vitreous GeSe₂, reaction Se-Se + HF → Se-F + H-Se of one molecule with one Se-Se bond, reaction at the bond whose TS lies lowest of those examined; rev-vdW-DF2 on r²SCAN+rVV10 geometries (remark: barely checked against measurements; a learned potential made the glass; probably about 0.2 eV too low, to judge by coupled cluster on molecules); activation barrier (from the molecule's lowest state beside the bond): 1.32 eV